First-principles data

MnZn (space group P4/mmm, tetragonal), ↑↑↓ spin order
functional: mBEEF
remark: doubtful
ΔE vs. the calculation with initially parallel spins: 32.44 meV per Mn atom

TaMnIr2 (space group P4/mmm, tetragonal), ↑↑↓ spin order
functional: r2SCAN+SOC
remark: doubtful
ΔE vs. the calculation with initially parallel spins: 30.04 meV per Mn atom

Mn2GeCl6 (space group C2/m, monoclinic), up-up-down-down spin configuration
functional: CAM-B3LYP
remark: doubtful: the k-mesh, or the interpolation on it, may be too coarse
ΔE vs. the calculation with initially parallel spins: -12.04 meV per Mn atom

manganese aluminum germanide (space group Pmmn, orthorhombic), spiral magnetic structure, 90° turn angle
functional: DFT-LDA
remark: doubtful
ΔE vs. the calculation with initially parallel spins: 63.66 meV per Mn atom

Mn2C (space group Pnnm, orthorhombic), up-up-down-down spin configuration
functional: DFT-LDA
remark: doubtful
ΔE vs. the calculation with initially parallel spins: -0.001 meV per Mn atom

ScMnAsO (space group P4/nmm), spins up-up-down-down
functional: DFT (PBEsol)
remark: doubtful
ΔE vs. the calculation with initially parallel spins: 48.74 meV per Mn atom

MnSb4Se7 (space group C2/m, monoclinic), ↑↑↓ spin order
functional: LDA+U
remark: doubtful
ΔE vs. the calculation with initially parallel spins: -0.466 meV per Mn atom

MnRu2As (space group P4/mmm), spins 120° spiral
functional: DFT (r2SCAN)
remark: doubtful
ΔE vs. the calculation with initially parallel spins: 93.30 meV per Mn atom